{"formula": "gaseous RhHF2", "case": "name: difluorohydridorhodium", "xc": "G0W0@ωB97X-D3(BJ)//ωB97X-D3(BJ)", "remark": "not checked against measurements", "ionisation energy of occupied level 1, counted from the highest, degenerate levels grouped [eV]": 10.7, "ionisation energy of occupied level 2, counted from the highest, degenerate levels grouped [eV]": 11.6, "ionisation energy of occupied level 3, counted from the highest, degenerate levels grouped [eV]": 11.8, "ionisation energy of occupied level 4, counted from the highest, degenerate levels grouped [eV]": 12.0, "ionisation energy of occupied level 5, counted from the highest, degenerate levels grouped [eV]": 12.9, "ionisation energy of occupied level 6, counted from the highest, degenerate levels grouped [eV]": 14.0}
{"formula": "gaseous CH", "case": "name: methylidyne", "xc": "G0W0@ωB97X-D3(BJ)//ωB97X-D3(BJ)", "remark": "not checked against measurements", "ionisation energy of occupied level 1, counted from the highest, degenerate levels grouped [eV]": 10.7, "ionisation energy of occupied level 2, counted from the highest, degenerate levels grouped [eV]": 11.9, "ionisation energy of occupied level 3, counted from the highest, degenerate levels grouped [eV]": 12.7, "ionisation energy of occupied level 4, counted from the highest, degenerate levels grouped [eV]": 20.9, "ionisation energy of occupied level 5, counted from the highest, degenerate levels grouped [eV]": 22.5}
{"formula": "gaseous AlH2(NCO)", "case": "name: dihydrido(isocyanato)aluminium", "xc": "G0W0@ωB97X-D3(BJ)//ωB97X-D3(BJ)", "ionisation energy of occupied level 1, counted from the highest, degenerate levels grouped [eV]": 11.1}
{"formula": "gaseous ZrF4(NCMe)", "case": "name: (acetonitrile)tetrafluorozirconium", "xc": "G0W0@ωB97X-D3(BJ)//ωB97X-D3(BJ)", "remark": "not checked against measurements", "ionisation energy of occupied level 1, counted from the highest, degenerate levels grouped [eV]": 13.8, "ionisation energy of occupied level 2, counted from the highest, degenerate levels grouped [eV]": 14.1, "ionisation energy of occupied level 3, counted from the highest, degenerate levels grouped [eV]": 14.2, "ionisation energy of occupied level 4, counted from the highest, degenerate levels grouped [eV]": 14.5, "ionisation energy of occupied level 5, counted from the highest, degenerate levels grouped [eV]": 15.1, "ionisation energy of occupied level 6, counted from the highest, degenerate levels grouped [eV]": 15.3}
{"formula": "gaseous TaCl2(OMe)", "case": "name: dichloro(methoxo)tantalum", "xc": "G0W0@ωB97X-D3(BJ)//ωB97X-D3(BJ)", "remark": "not checked against measurements; spin-contaminated", "ionisation energy of occupied level 1, counted from the highest, degenerate levels grouped [eV]": 6.8, "ionisation energy of occupied level 2, counted from the highest, degenerate levels grouped [eV]": 11.9, "ionisation energy of occupied level 3, counted from the highest, degenerate levels grouped [eV]": 12.1, "ionisation energy of occupied level 4, counted from the highest, degenerate levels grouped [eV]": 12.3, "ionisation energy of occupied level 5, counted from the highest, degenerate levels grouped [eV]": 12.4, "ionisation energy of occupied level 6, counted from the highest, degenerate levels grouped [eV]": 12.5}
{"formula": "gaseous SiF2(OEt)", "case": "name: ethoxodifluorosilicon", "xc": "G0W0@ωB97X-D3(BJ)//ωB97X-D3(BJ)", "remark": "not checked against measurements", "ionisation energy of occupied level 1, counted from the highest, degenerate levels grouped [eV]": 9.6, "ionisation energy of occupied level 2, counted from the highest, degenerate levels grouped [eV]": 12.0, "ionisation energy of occupied level 3, counted from the highest, degenerate levels grouped [eV]": 12.4, "ionisation energy of occupied level 4, counted from the highest, degenerate levels grouped [eV]": 12.7, "ionisation energy of occupied level 5, counted from the highest, degenerate levels grouped [eV]": 14.0, "ionisation energy of occupied level 6, counted from the highest, degenerate levels grouped [eV]": 14.3}
{"formula": "gaseous WOCl3", "case": "name: trichlorooxotungsten", "xc": "G0W0@ωB97X-D3(BJ)//ωB97X-D3(BJ)", "remark": "not checked against measurements", "ionisation energy of occupied level 1, counted from the highest, degenerate levels grouped [eV]": 8.4, "ionisation energy of occupied level 2, counted from the highest, degenerate levels grouped [eV]": 11.8, "ionisation energy of occupied level 3, counted from the highest, degenerate levels grouped [eV]": 12.2, "ionisation energy of occupied level 4, counted from the highest, degenerate levels grouped [eV]": 12.2, "ionisation energy of occupied level 5, counted from the highest, degenerate levels grouped [eV]": 12.4, "ionisation energy of occupied level 6, counted from the highest, degenerate levels grouped [eV]": 13.0}
{"formula": "gaseous SiF4(PMe3)", "case": "name: tetrafluoro(trimethylphosphine)silicon", "xc": "G0W0@ωB97X-D3(BJ)//ωB97X-D3(BJ)", "ionisation energy of occupied level 1, counted from the highest, degenerate levels grouped [eV]": 10.3, "ionisation energy of occupied level 2, counted from the highest, degenerate levels grouped [eV]": 13.0, "ionisation energy of occupied level 3, counted from the highest, degenerate levels grouped [eV]": 13.8, "ionisation energy of occupied level 4, counted from the highest, degenerate levels grouped [eV]": 14.8, "ionisation energy of occupied level 5, counted from the highest, degenerate levels grouped [eV]": 14.8, "ionisation energy of occupied level 6, counted from the highest, degenerate levels grouped [eV]": 15.1}
{"formula": "gaseous BCl2(NH3)", "case": "name: amminedichloroboron", "xc": "G0W0@ωB97X-D3(BJ)//ωB97X-D3(BJ)", "remark": "not checked against measurements", "ionisation energy of occupied level 1, counted from the highest, degenerate levels grouped [eV]": 6.9, "ionisation energy of occupied level 2, counted from the highest, degenerate levels grouped [eV]": 10.8, "ionisation energy of occupied level 3, counted from the highest, degenerate levels grouped [eV]": 11.3, "ionisation energy of occupied level 4, counted from the highest, degenerate levels grouped [eV]": 11.5, "ionisation energy of occupied level 5, counted from the highest, degenerate levels grouped [eV]": 11.9, "ionisation energy of occupied level 6, counted from the highest, degenerate levels grouped [eV]": 12.5}
{"formula": "gaseous Mo(CO)(PH3)", "case": "name: carbonyl(phosphine)molybdenum", "xc": "G0W0@ωB97X-D3(BJ)//ωB97X-D3(BJ)", "remark": "not checked against measurements; a ground state's spin is unsure", "ionisation energy of occupied level 1, counted from the highest, degenerate levels grouped [eV]": 6.3, "ionisation energy of occupied level 2, counted from the highest, degenerate levels grouped [eV]": 6.7, "ionisation energy of occupied level 3, counted from the highest, degenerate levels grouped [eV]": 6.8, "ionisation energy of occupied level 4, counted from the highest, degenerate levels grouped [eV]": 7.0, "ionisation energy of occupied level 5, counted from the highest, degenerate levels grouped [eV]": 7.2, "ionisation energy of occupied level 6, counted from the highest, degenerate levels grouped [eV]": 11.2}
{"formula": "gaseous SnF2(NH2)", "case": "name: amidodifluorotin", "xc": "G0W0@ωB97X-D3(BJ)//ωB97X-D3(BJ)", "remark": "not checked against measurements", "ionisation energy of occupied level 1, counted from the highest, degenerate levels grouped [eV]": 9.8, "ionisation energy of occupied level 2, counted from the highest, degenerate levels grouped [eV]": 11.0, "ionisation energy of occupied level 3, counted from the highest, degenerate levels grouped [eV]": 12.0, "ionisation energy of occupied level 4, counted from the highest, degenerate levels grouped [eV]": 13.8, "ionisation energy of occupied level 5, counted from the highest, degenerate levels grouped [eV]": 14.0, "ionisation energy of occupied level 6, counted from the highest, degenerate levels grouped [eV]": 14.5}
{"formula": "gaseous InCl3", "case": "name: indium trichloride", "xc": "G0W0@ωB97X-D3(BJ)//ωB97X-D3(BJ)", "ionisation energy of occupied level 1, counted from the highest, degenerate levels grouped [eV]": 12.1}
{"formula": "gaseous Hf(NMe2)2(OH)2", "case": "name: bis(dimethylamido)dihydroxohafnium", "xc": "G0W0@ωB97X-D3(BJ)//ωB97X-D3(BJ)", "remark": "not checked against measurements", "ionisation energy of occupied level 1, counted from the highest, degenerate levels grouped [eV]": 7.9, "ionisation energy of occupied level 2, counted from the highest, degenerate levels grouped [eV]": 8.4, "ionisation energy of occupied level 3, counted from the highest, degenerate levels grouped [eV]": 10.9, "ionisation energy of occupied level 4, counted from the highest, degenerate levels grouped [eV]": 11.1, "ionisation energy of occupied level 5, counted from the highest, degenerate levels grouped [eV]": 11.3, "ionisation energy of occupied level 6, counted from the highest, degenerate levels grouped [eV]": 11.7}
{"formula": "gaseous GeMe2(SiH3)", "case": "name: dimethyl(silyl)germanium", "xc": "G0W0@ωB97X-D3(BJ)//ωB97X-D3(BJ)", "remark": "not checked against measurements", "ionisation energy of occupied level 1, counted from the highest, degenerate levels grouped [eV]": 7.5, "ionisation energy of occupied level 2, counted from the highest, degenerate levels grouped [eV]": 9.9, "ionisation energy of occupied level 3, counted from the highest, degenerate levels grouped [eV]": 10.2, "ionisation energy of occupied level 4, counted from the highest, degenerate levels grouped [eV]": 10.8, "ionisation energy of occupied level 5, counted from the highest, degenerate levels grouped [eV]": 12.5, "ionisation energy of occupied level 6, counted from the highest, degenerate levels grouped [eV]": 14.0}
{"formula": "gaseous ScMe2(OH)", "case": "name: hydroxodimethylscandium", "xc": "G0W0@ωB97X-D3(BJ)//ωB97X-D3(BJ)", "remark": "not checked against measurements", "ionisation energy of occupied level 1, counted from the highest, degenerate levels grouped [eV]": 8.9, "ionisation energy of occupied level 2, counted from the highest, degenerate levels grouped [eV]": 9.6, "ionisation energy of occupied level 3, counted from the highest, degenerate levels grouped [eV]": 11.7, "ionisation energy of occupied level 4, counted from the highest, degenerate levels grouped [eV]": 13.2, "ionisation energy of occupied level 5, counted from the highest, degenerate levels grouped [eV]": 16.4, "ionisation energy of occupied level 6, counted from the highest, degenerate levels grouped [eV]": 21.0}
{"formula": "gaseous GeHEt3", "case": "name: triethylgermane", "xc": "G0W0@ωB97X-D3(BJ)//ωB97X-D3(BJ)", "ionisation energy of occupied level 1, counted from the highest, degenerate levels grouped [eV]": 9.9, "ionisation energy of occupied level 2, counted from the highest, degenerate levels grouped [eV]": 10.8, "ionisation energy of occupied level 3, counted from the highest, degenerate levels grouped [eV]": 12.4, "ionisation energy of occupied level 4, counted from the highest, degenerate levels grouped [eV]": 12.6, "ionisation energy of occupied level 5, counted from the highest, degenerate levels grouped [eV]": 12.9, "ionisation energy of occupied level 6, counted from the highest, degenerate levels grouped [eV]": 13.2}